Computed values

r2SCAN meta-GGA predicts that tetragonal La15In4Ga [P4/mmm] has an EFG Vzz (Ga) of -1.07 ×10²¹ V/m², an EFG asymmetry (Ga) of 0.00, an absolute value of the nuclear quadrupole coupling constant of gallium of 4.42 MHz and a max. NQR freq. (Ga) of 2.21 MHz.